Computed values

Within r²SCAN+rVV10, CrCs2F6(110) [Fm-3m, No. 225] (9.4-Å-thick slab) is found to have a maximum local spin moment of 1.712 μB.
Within DFT-HSE06, Cl6Mg2Mn [C2/m, No. 12] is found to have a maximum local spin moment of 4.607 μB.
A neutral Al vacancy (site 3 of 4) in InAl2PAs2 [P3m1] (48-atom cell) was studied in rev-vdW-DF2, where its maximum local spin moment equals 0.201 μB.
Within DFT-HSE06, F6GaNi(10-10) [R-3, No. 148] (4.2-Å-thick slab) is found to have a maximum local spin moment of 2.192 μB.
Within optB88-vdW+U, Mn2O6SnZn [R3, No. 146] is found to have a maximum local spin moment of 4.446 μB.
spinel nickel germanate was studied in rSCAN, where its maximum local spin moment equals 1.654 μB. As measured, it has an ordered moment of 2.2 μB (spinel, for Ni, neutron diffraction).
VMo2TaS8 [P3m1] was studied in HSE03, where its maximum local spin moment equals 1.120 μB.
As2CuMn2O8 [P-1, No. 2] was studied in r²SCAN+rVV10, where its maximum local spin moment equals 4.300 μB.